* CuVO₃ (space group Cm), (010) slab, 6.3-Å-thick slab: HSE06 calculated band gap 0.90 eV